Computed values

Calculations on hexagonal Al$_3$Ga$_2$RuSc$_3$ [P-62m] with r2SCAN+SOC yield a theoretical band gap of 0.00 eV.
Calculations on a Co dopant on an Ag site in rhombohedral AgCNO [R-3] (8.33% Co) with r2SCAN yield a net spin moment of the cell of 2 μB and a largest spin moment on one atom of 1.851 μB.
With PBEsol, we obtain for the (1 0 0) face of tetragonal Fe$_2$GeMnN [I4/mcm] (5.1 Å film) (remark: not the ground state) a work function of 4.27 eV.
With HISS, we obtain for the (10-10) surface of K2NaBi [P63/mmc] (14.8 Å film) a work function of 2.60 eV.
With PET-OMat-S (machine-learned potential), we obtain for rhombohedral Co$_7$Nb$_5$Ta [R3m] an elastic constant C44 of 73.53 GPa and a Poisson's ratio (Hill average) of 0.301.
With PBEsol, we obtain for cubic CeCs$_2$I$_6$ [Fm-3m] a formation energy of -1.57 eV/atom.
With HSE06, we obtain for the (0 1 0) face of orthorhombic InZr$_5$ [Cmmm] (13.6 Å film) a work function of 3.68 eV.
With PBEsol, we obtain for Mn substituting for Fe in Zr3FeSi3 [C2/m] (1 in 6) a density of states within about 0.4 eV of the Fermi level of 0.554 states/eV per atom.
Calculations on hexagonal Nb$_2$SSe$_3$ [P-6m2] with TPSS yield a density of states within about 0.4 eV of the Fermi level of 0.728 states/eV per atom.
Calculations on monoclinic CdMg$_2$S$_4$Zn [C2] with r2SCAN yield a theoretical band gap of 3.01 eV.
With BEEF-vdW, we obtain for a (110) film of V2Mo (about 11 Å thick, with Si for the outermost V) a density of states within about 0.2 eV of the Fermi level of 0.766 states/eV per atom.
Calculations on a neutral native Ca interstitial in tetragonal AgAl$_4$Ca$_2$Ga$_3$ [P-4m2] (30-atom cell, from the pure elements) with vdW-DF3-opt1 (remark: doubtful: it includes the strain energy of another functional's geometry) yield a formation energy of 2.37 eV.
With HSE06, we obtain for the (1 0 0) face of tetragonal AlCoCu$_5$ [I4mm] (3.9 Å film) a theoretical band gap of 0.00 eV.
Calculations on A15 GeV$_3$ with optPBE-vdW yield a density of states within about 0.4 eV of the Fermi level of 1.305 states/eV per atom.
Calculations on the (001) surface of CaAuBiSe3 [P21/m] (9.5 Å film) with SCAN+rVV10 yield an electron affinity of 4.72 eV.
Calculations on Ta substituting for Hf in HfZr4Zn5 [P4/mmm] (1 in 4) with r2SCAN+D3(BJ) yield a substitution energy of 0.92 eV.
Calculations on a neutral K vacancy in KLaO2 [P63/mmc] (32-atom cell, from the pure elements) with AM05 (remark: doubtful: it includes the strain energy of another functional's geometry) yield a formation energy of 3.09 eV.
Calculations on the (1 0 0) face of orthorhombic In$_2$MoO$_8$Te [Cmmm] (10.1 Å film) with MACE-MPA-0 (machine-learned potential) yield a surface energy of 1.02 J/m2.
Calculations on neutral Ar in an interstitial position in hexagonal Al$_3$Sb$_3$Ti$_{10}$ [P-62m] (32-atom cell, from the pure elements) with LDA (remark: doubtful: it includes the strain energy of another functional's geometry) yield a formation energy of 2.97 eV.
With HSE06, we obtain for the (10-10) surface of CaO [P63/mmc] (10.3 Å film) a theoretical band gap of 3.72 eV. In the lab, bulk CaO (Fm-3m) shows a band gap of 7.0 eV.
Calculations on a neutral Zn-on-Bi antisite defect (site 2 of 3) in orthorhombic Bi$_8$La$_4$Zn$_3$ [Fmm2] (30-atom cell, from the pure elements) with LDA (remark: doubtful: it includes the strain energy of another functional's geometry) yield a formation energy of 1.44 eV.
With AM05, we obtain for neutral O in an interstitial position in triclinic Al$_5$As$_6$In [P1] (36-atom cell) a theoretical widest gap near the Fermi level of 1.554 eV and a theoretical gap between filled and empty levels of 1.554 eV.
Calculations on a neutral missing S atom (site 3 of 4) in hexagonal Mo$_2$S$_8$TaZr [P-6m2] (36-atom cell) with GFN1-xTB (tight binding) (remark: doubtful: it relaxed to a cell whose proportions differ from the given one's by over 8%) yield a density of states within about 0.4 eV of the Fermi level of 0.384 states/eV per atom.
With r2SCAN, we obtain for a neutral missing In atom (site 4 of 4) in trigonal In$_4$N$_3$P [P3m1] (32-atom cell, from the pure elements) a formation energy of 5.00 eV.